Computed values

* H2 on (CH3)3CN/Mo(321) at a precoverage of 3.0 (CH3)3CN/nm², surface cell area 1.67 nm²: r2SCAN+rVV10//rev-vdW-DF2 (remark: the same calculation in rev-vdW-DF2 missed its lab check on clean surfaces; the layer rearranges into a higher form than its reference, and a lower one may exist; an adsorbed state may be short-lived; it may split as it lands; the layer has a lower arrangement that the search missed; the search may have missed a lower arrangement of the layer) adsorption energy ΔE_ads (exothermic negative) -0.28 eV
* Ru(acac)2(CO)2 adsorbed on Ru(10-15) precovered with 5.9 O per nm², 1.69 nm² cell, acac: acetylacetonate: r2SCAN+rVV10//rev-vdW-DF2 (remark: the same calculation in rev-vdW-DF2 missed its lab check on clean surfaces; the layer rearranges into a higher form than its reference, and a lower one may exist; the search may have missed a lower arrangement of the layer) adsorption energy ΔE_ads (exothermic negative) -2.60 eV
* CH3CH2I adsorbed on Rh(111) precovered with 1.9 (Cp) per nm², 1.57 nm² cell: optB88-vdW//rev-vdW-DF2 (remark: the same calculation in rev-vdW-DF2 missed its lab check on clean surfaces) adsorption energy ΔE_ads (exothermic negative) -1.15 eV
* H2O2 adsorbed on Ir(111) precovered with 1.9 (EtCp) per nm², 1.61 nm² cell: r2SCAN+rVV10//rev-vdW-DF2 (remark: the same calculation in rev-vdW-DF2 missed its lab check on clean surfaces) adsorption energy ΔE_ads (exothermic negative) -0.89 eV